Bi2 Sb1 Se3 (No. 164) was studied in HSE06 with spin-orbit coupling, where its calculated bandgap equals 0.0 eV. Within r2SCAN+rVV10, the (0001) surface of Ba2La2As3 (R-3m) is found to have an E_vac − EF of 2.9 eV. Within r2SCANh, Hf2 N2 Po1 (No. 137) is found to have a calculated direct gap Eg^dir of 1.63 eV, a calculated Eg^SOC of 1.10 eV, a volumetric mass density of 9.99 g cm⁻³ and an E_compound − E_competing phases of -11 meV/atom. An interstitial silver atom (Ag_i) in In4 S3 Se3 (No. 109) was studied in r2SCAN, where its effective volume of one added silver atom equals 3.0 Å³ and its change in total magnetic moment of the cell on adding one Ag atom equals 0.00 μB.